| Compound | Symmetry | Functional | Computed bandgap [eV] |
|---|---|---|---|
| As₄CuGaSi₂ | I4̄ | hybrid DFT (HSE06) | 1.1 |